First-principles data

When Ce2SbN2 (I4/mmm) is calculated with PBEsol, the share of the time for which Ce's 4f shell is empty, in the Kondo model is 51 %, the log10 of the Kondo temperature in K is 4.3 and the mean strength of the 4f shell's mixing over the 3 eV below the Fermi level is 474 meV.